Calculated properties

LiC12 (P6/mmm)
functional: rev-vdW-DF2
volume: 8.5 Å3/atom

In5N2As3 (Cm), S-on-N substitution, 1 in 6
functional: r2SCAN
electronic DOS in a window of about ±0.4 eV centered on the Fermi energy: 0.118 states/eV per atom